Simulation summary

Within DFT-HSE06, a Ni$_\text{Si}$ center in 4H-carborundum (4H polytype, charge 0, spin 1, on the hexagonal site of Si, about Cs symmetry, nucleus: C with 3 Si at 1.87 to 1.91 Å and 1 Ni at 1.95 Å, 1.95 Å from the atom with the most spin, mean of 2 alike) is found to have an A$_{iso}$(¹³C) of 3.63 MHz, a ¹³C anisotropic hyperfine parameter b (A∥ = a + 2b) of -4.83 MHz, a Voronoi spin population of the atom of -0.011 electrons and a p-orbital spin population in the atom's PAW sphere of -0.015 electrons.